Calculated properties

Within RPBE, ordered W0.5Mo0.5Ge0.75Si1.25 [Amm2, #38] (remark: doubtful: it includes the strain energy of another functional's geometry) is found to have a formation energy per atom of -0.20 eV/atom.
Within DFT-PBEsol, CdHgSeTe [R3m] is found to have a cell volume per atom of 31.5 Å3/atom.
Within PBE+D3(BJ), ordered Sb2S1.5Te1.5 [C2/m, #12] ((100) biaxial strain, ε = +1.5%) is found to have a cell volume per atom of 28.6 Å3/atom.
FeMn3Zn4 [P4/mmm, #123] ((001) biaxial strain, ε = +2%) was studied in DFT-PBEsol, where its out-of-plane strain normal to (001) equals -2.821 %.
Pb3ZrHf2O9 [P4/mmm, #123] was studied in DFT (LDA), where its length of lattice vector a equals 4.089 angstrom, its c-axis length equals 12.27 angstrom, its calculated density equals 9.821 g/cm³ and its nearest-neighbor distance averaged over all atoms equals 2.210 angstrom.
α-trisilicon tetranitride [P31c, #159] was studied in DFT-r2SCAN, where its hole effective mass m_h* harmonically averaged over directions equals 1.404 m_e.
LiInHf2O6 [R3] (-1% uniaxial strain along [0001]) was studied in WC, where its calculated minimum direct band gap equals 3.903 eV.
Within DFT-PBE, ordered Si0.5Ge2.5P4 [Pm, #6] (at 2 GPa) is found to have a calculated band gap of 0.00 eV.
Within RPBE, HfMoN2 [P4/mmm, #123] (remark: doubtful: it includes the strain energy of another functional's geometry) is found to have a formation energy per atom of -0.90 eV/atom.
Within DFT-PBEsol, MnFe3 [P4/mmm, #123] (remark: doubtful: it includes the strain energy of another functional's geometry) is found to have a relative total energy (C2/m phase taken as zero) of 6.72 meV per atom.
tetrairon mononitride [Pm-3m, #221] was studied in DFT (LDA) (remark: doubtful: it includes the strain energy of another functional's geometry), where its formation energy per atom equals -0.20 eV/atom. Measurements on it find a formation enthalpy of -2.55 kcal/mol (298 K).
Within PBE0, YInAlN3 [P-3m1, #164] (P-3m1 ordering, 33% unlike pairs) (remark: doubtful: it includes the strain energy of another functional's geometry) is found to have a total energy with respect to the P3m1-ordered phase of 1.757 meV per atom.